[mBJ] Hf2SnSiO8 (space group Cmm2): mh* (harmonic average over directions) = 2.362 m₀
[HLE17] PtGeS (space group No. 29): mh* (harmonic average over directions) = 0.404 m₀
[r2SCAN] Y3ScO6 (space group No. 146), -1.6% [0001] uniaxial strain (remark: doubtful): mh* (harmonic average over directions) = 2.508 m₀
[r²SCAN+rVV10] AlVCl4I2 (space group No. 12): mh* (harmonic average over directions) = 2.200 m₀, maximum spin magnetic moment on a single atom = 1.878 μB
[rSCAN] Ca2Al2Se5 (space group No. 164): mh* (harmonic average over directions) = 0.610 m₀
[r²SCAN+D3(BJ)] Hf3Br2Cl4 (space group No. 156), biaxially strained by -1.5% in the (0001) plane: mh* (harmonic average over directions) = 0.559 m₀, strain energy Es = 6.268 meV atom⁻¹, mean biaxial stress (tension positive) = -2.903 GPa
[HSE06] Na2HgSiS3Se (space group Cm) (remark: doubtful): mh* (harmonic average over directions) = 1.063 m₀
[r2SCAN] Li2ZnSiTe4 (space group No. 82): mh* (harmonic average over directions) = 0.403 m₀, Voigt–Reuss–Hill shear modulus = 14.07 GPa, modulus of elasticity (Hill average) = 36.56 GPa, C11 = 44.12 GPa, C12 = 19.15 GPa
[BEEF-vdW] Cd6S4SeTe (space group No. 8): mh* (harmonic average over directions) = 0.268 m₀
[r2SCAN] Al4B3N6P (space group No. 160): mh* (harmonic average over directions) = 0.368 m₀
[PBEsol] Cs4CrSe4 (space group No. 121) (remark: doubtful): mh* (harmonic average over directions) = 3.628 m₀
[LAK] Sc2Ge2O7 (space group No. 12), cell parameters taken from Sc2Si2O7: mh* (harmonic average over directions) = 1.701 m₀
[r2SCAN] Li6Sr4TaNbN8 (space group No. 5): mh* (harmonic average over directions) = 1.837 m₀
[PBEsol] Li3TaO4 (space group Pmn21), at 2.5 GPa: mh* (harmonic average over directions) = 2.085 m₀
[AK13] ScIn2AlN4 (space group No. 123): mh* (harmonic average over directions) = 0.518 m₀
[r²SCAN-L] Cl (space group No. 61): mh* (harmonic average over directions) = 4.332 m₀
[LDA] Rb2SeCl4Br2 (space group No. 139): mh* (harmonic average over directions) = 1.764 m₀
[rVV10] FeNb2S6 (space group No. 8), ε = +1.6% along [010], all other strain components zero (remark: doubtful): mh* (harmonic average over directions) = 1.988 m₀
[PBEsol] IrAsTe (space group Pca21), -0.75% uniaxial strain along [010]: mh* (harmonic average over directions) = 0.331 m₀, median of the optical transition energies = 3.368 eV, strain energy Es = 1.025 meV atom⁻¹, applied uniaxial stress (σ > 0 for tension) = -2.209 GPa
[r2SCAN] Na2AlFeO4 (space group No. 10) (remark: doubtful): mh* (harmonic average over directions) = 1.885 m₀
[TASK] Pb2TiSiO6 (space group No. 123): mh* (harmonic average over directions) = 0.461 m₀
[MS2] CS2 (space group P42/mnm), at 1.5 GPa (remark: doubtful): mh* (harmonic average over directions) = 0.850 m₀
[r2SCAN] CuCNSe (space group No. 186): mh* (harmonic average over directions) = 0.581 m₀, median of the optical transition energies = 5.436 eV
[vdW-DF-cx] Cs4HgP2 (space group No. 166): mh* (harmonic average over directions) = 0.947 m₀, Voigt–Reuss–Hill shear modulus = 6.43 GPa, modulus of elasticity (Hill average) = 17.40 GPa, C11 = 30.97 GPa, C12 = 17.59 GPa
[r2SCAN] Ga2InB2As5 (space group No. 44) (remark: doubtful: the gap is so narrow that the bands may be inverted): mh* (harmonic average over directions) = 0.355 m₀
[rVV10] PbF4 (space group No. 15) (remark: doubtful): mh* (harmonic average over directions) = 2.909 m₀
[PBEsol] Cd5ZnSe3Te3 (space group No. 156) (remark: doubtful: the gap is so narrow that the bands may be inverted): mh* (harmonic average over directions) = 0.132 m₀
[r²SCAN+D3(BJ)] CSe2 (space group No. 167): mh* (harmonic average over directions) = 1.589 m₀
[rVV10] C6H18Si2Po (space group No. 15): mh* (harmonic average over directions) = 2.546 m₀, Voigt–Reuss–Hill shear modulus = 3.60 GPa, modulus of elasticity (Hill average) = 9.61 GPa, Poisson's ratio (Hill) = 0.334
[r²SCAN+D4] RbBeSb (space group P63/mmc): mh* (harmonic average over directions) = 0.280 m₀
[HSE06+D3(BJ)] C4H12Br2CuN20 (space group No. 104): mh* (harmonic average over directions) = 1.121 m₀, maximum spin magnetic moment on a single atom = 0.756 μB
[SG4] As2S7 (space group P-1): mh* (harmonic average over directions) = 1.171 m₀